Computed values

Calculations on Ca3PCl3 in Pm-3m with PBEsol yield an energy of formation of -2.1 eV per atom.